We ran DFT-r2SCAN on a Zn atom (bonded to 4 O; 2.47 Å from the defect) at interstitial H (charge -1; as a hydroxyl; nearest metals Zn at 2.5 Å, In at 2.8 Å, Ga at 2.9 Å, In at 2.9 Å and Ga at 3.5 Å) in amorphous InGaZnO4 with a low mass density of 4.75 g cm⁻³ (remark: such values missed their lab check; a learned potential made the glass; it may ionize in a larger cell; metals trap two of the electrons, and in HSE06 such forms are almost never as stable as charge +1; includes a lasting rearrangement of the glass) and found that its C_Q (e²qQ/h) of ⁶⁷Zn is -12.6 MHz and its quadrupolar asymmetry parameter η_Q is 0.53. We ran LAK on r2SCAN geometries on a Zn atom (bonded to 5 O; 3.40 Å from the defect) at an O vacancy holding two H (charge 0; as two H on metals; the missing O was bonded to 2 In and 1 Ga; nearest metals In at 1.8 Å, Ga at 2.1 Å, In at 2.4 Å, Ga at 3.1 Å and Zn at 3.4 Å) in In-Ga-Zn oxide (amorphous, 3:1:2 metal atomic ratio) (remark: such values missed their lab check; a learned potential made the glass; includes a lasting rearrangement of the glass) and found that its C_Q (e²qQ/h) of ⁶⁷Zn is 19.0 MHz. When a Zn atom (bonded to 4 O; 3.74 Å from the defect) at an O vacancy (charge +2; the missing O was bonded to 1 In and 2 Zn; nearest metals Zn at 2.2 Å, Zn at 2.3 Å, In at 2.4 Å, Zn at 3.1 Å and In at 3.1 Å) in In-Ga-Zn oxide (amorphous, 2:1:3 metal atomic ratio) is calculated with DFT-r2SCAN (remark: such values missed their lab check; a learned potential made the glass), the C_Q (e²qQ/h) of ⁶⁷Zn is 39.2 MHz and the quadrupolar asymmetry parameter η_Q is 0.31. When a Zn atom (bonded to 4 O; to 3 O without the defect; 3.46 Å from the defect) at interstitial H (charge -1; as H on metal; nearest metals In at 1.9 Å, In at 1.9 Å, Zn at 3.5 Å, Zn at 3.5 Å and In at 3.6 Å) in In-Ga-Zn oxide (amorphous, 4:2:3 metal atomic ratio) is calculated with HSE06 on r2SCAN geometries (remark: such values missed their lab check; a learned potential made the glass; usually not the lowest form at this charge; includes a lasting rearrangement of the glass; the sign means little, as η is near 1), the C_Q (e²qQ/h) of ⁶⁷Zn is -34.2 MHz. We ran HSE06 on r2SCAN geometries on a Zn atom (bonded to 5 O; to 4 O without the defect; 3.61 Å from the defect) at an O vacancy (charge +2; the missing O was bonded to 1 In and 3 Zn; nearest metals Zn at 2.0 Å, Zn at 2.3 Å, In at 2.6 Å, Zn at 2.7 Å and Zn at 3.3 Å) in amorphous ternary oxide containing indium and zinc in a mole ratio of 1 to 3 (remark: such values missed their lab check; a learned potential made the glass) and found that its C_Q (e²qQ/h) of ⁶⁷Zn is -13.7 MHz. When a Zn atom (bonded to 4 O; 3.33 Å from the defect) at interstitial H (charge +1; as a hydroxyl; nearest metals Ga at 2.5 Å, Zn at 2.5 Å, Zn at 2.5 Å, Zn at 2.6 Å and Zn at 2.9 Å) in amorphous In-Ga-Zn oxide (In:Ga:Zn = 1:1:4) is calculated with HSE06 on r2SCAN geometries (remark: such values missed their lab check; a learned potential made the glass), the C_Q (e²qQ/h) of ⁶⁷Zn is 31.4 MHz. We ran HSE06 on r2SCAN geometries on a Zn atom (bonded to 4 O and 1 H; to 4 O without the defect; 2.09 Å from the defect) at interstitial H (charge -1; as H on metal; nearest metals Ga at 1.6 Å, Zn at 2.1 Å, Zn at 3.0 Å, In at 3.2 Å and Zn at 3.3 Å) in In-Ga-Zn oxide (amorphous, 1:1:2 metal atomic ratio) (remark: such values missed their lab check; a learned potential made the glass; usually not the lowest form at this charge; includes a lasting rearrangement of the glass) and found that its C_Q (e²qQ/h) of ⁶⁷Zn is -24.2 MHz.